Computed values

With PBEsol on r²SCAN geometries, we obtain for Y substituting for W in amorphous Ni₅₅W₄₅ (average over sites) (remark: not checked against measurements; a learned potential made the glass; only 1 site gave a value; sites were chosen for an easy hop of the host's atom) a solute–vacancy binding energy for an adjacent W vacancy (positive = attraction) of 0.81 eV. Calculations on Mg substituting for W in amorphous W₅₀Si₂₀N₃₀ (average over sites) with RPBE on r²SCAN geometries (remark: not checked against measurements; a learned potential made the glass; only 2 sites gave a value; sites were chosen for an easy hop of the host's atom) yield a solute–vacancy binding energy for an adjacent W vacancy (positive = attraction) of 0.31 eV and a ΔQ relative to W self-diffusion (ΔEm − Eb, vacancy mechanism, Eb > 0 for attraction) of -1.79 eV. Calculations on Na substituting for W in amorphous W₃₆Si₁₄N₅₀ (average over sites) with RPBE on r²SCAN geometries (remark: not checked against measurements; a learned potential made the glass; only 1 site gave a value; sites were chosen for an easy hop of the host's atom) yield a solute–vacancy binding energy for an adjacent W vacancy (positive = attraction) of 0.41 eV and a ΔQ relative to W self-diffusion (ΔEm − Eb, vacancy mechanism, Eb > 0 for attraction) of -0.85 eV. Calculations on V substituting for W in amorphous WSi₂ (average over sites) with RPBE on r²SCAN geometries (remark: not checked against measurements; a learned potential made the glass; sites were chosen for an easy hop of the host's atom) yield a solute–vacancy binding energy for an adjacent W vacancy (positive = attraction) of -0.12 eV, a hopping barrier to a neighbouring vacant W site of 1.83 eV and a ΔQ relative to W self-diffusion (ΔEm − Eb, vacancy mechanism, Eb > 0 for attraction) of -0.29 eV. Calculations on Bi on W's site in amorphous WSi2 (mean over sites) with PBEsol on r²SCAN geometries (remark: not checked against measurements; a learned potential made the glass; some hops don't start from their lowest state; some hops differ from the host atom's; sites were chosen for an easy hop of the host's atom) yield a solute–vacancy binding energy for an adjacent W vacancy (positive = attraction) of 1.00 eV. With RPBE on r²SCAN geometries, we obtain for Pd on W's site in amorphous W64B20N16 (mean over sites) (remark: not checked against measurements; a learned potential made the glass; sites were chosen for an easy hop of the host's atom) a solute–vacancy binding energy for an adjacent W vacancy (positive = attraction) of 0.35 eV, a hopping barrier to a neighbouring vacant W site of 0.29 eV and a ΔQ relative to W self-diffusion (ΔEm − Eb, vacancy mechanism, Eb > 0 for attraction) of -0.81 eV.